{"compound": "Hf5TaC2", "space_group": "#156", "system": "neutral missing C atom (v_C) (next to 6 Hf), 32-atom simulation cell, with respect to the elemental phases", "method": "hybrid DFT (HSE06)", "remark": "doubtful: it includes the strain energy of another functional's geometry", "defect formation energy [eV]": 2.5}
{"compound": "Pb4SnSSe4(100) surface", "space_group": "#87", "system": "9.5 Å thick", "method": "PET-MAD-S 1.6 (machine-learned potential)", "surface energy σ [J/m^2]": 0.3}
{"compound": "Ba3SbClBr2", "space_group": "P4/mmm", "method": "DFT (r2SCAN)", "average volume per atom [A^3/atom]": 44}
{"compound": "hexagonal ZrO(10-11) surface", "system": "7.8 Å thick", "method": "DFT (LDA)", "D(E) averaged from about 0.2 eV below to about 0.2 eV above EF [states/eV per atom]": 0.381}
{"compound": "Cu2Sb-type MnAlGe", "system": "Si substitutional on Mn (Si_Mn), 25% Si-doped", "method": "DFT-PBEsol", "D(E) averaged from about 0.4 eV below to about 0.4 eV above EF [states/eV per atom]": 0.593, "electron spin polarization in an energy window around EF [%]": -41.68, "total magnetization of the cell [Bohr magnetons]": 3.149, "maximum site-projected spin moment [Bohr magnetons]": 1.628}
{"compound": "Pt9In2Bi", "space_group": "#123", "system": "As substitutional on Bi (As_Bi), 1-in-4 replacement", "method": "hybrid DFT (HSE06)", "D(E) averaged from about 0.4 eV below to about 0.4 eV above EF [states/eV per atom]": 0.381}
{"compound": "In4Al2P3As3", "space_group": "#156", "system": "neutral In-on-P antisite (In_P) (site 1 of 3), calculated in a cell of 48 atoms", "method": "DFT (r2SCAN)", "remark": "doubtful", "total magnetization of the cell [Bohr magnetons]": 0.222, "maximum site-projected spin moment [Bohr magnetons]": 0.032}
{"compound": "Ca3Ag8", "space_group": "#229", "system": "Pd substitutional on Ag (Pd_Ag) (6-fold site), 1-in-32 replacement", "method": "DFT (r2SCAN)", "theoretical HOMO-LUMO gap [eV]": 0.000}
{"compound": "Cu3Au-type VIr3", "system": "Pt substitutional on vanadium (Pt_V), 1-in-8 replacement", "method": "DFT (r2SCAN)", "D(E) averaged from about 0.4 eV below to about 0.4 eV above EF [states/eV per atom]": 0.673}
{"compound": "In5GaP5Sb", "space_group": "#25", "system": "neutral missing P atom (v_P) (site 4 of 5), 24-atom simulation cell, with respect to the elemental phases", "method": "r2SCAN+D3(BJ)-ATM", "defect formation energy [eV]": 3.0}
{"compound": "Sr4Au5Ge3", "space_group": "#8", "system": "Zn substitutional on Au (Zn_Au) (site 4 of 5), 1-in-15 replacement", "method": "DFT (r2SCAN)", "D(E) averaged from about 0.4 eV below to about 0.4 eV above EF [states/eV per atom]": 0.302}
{"compound": "La6RhCo2", "space_group": "#162", "method": "PET-OMat-S (machine-learned potential)", "C44 [GPa]": 5.92, "Poisson's ratio (Hill)": 0.313, "longitudinal sound speed in the polycrystalline material [km/s]": 2.397, "transverse wave speed cT in a polycrystalline solid [km/s]": 1.252, "elastic Debye temperature θD [K]": 131.2}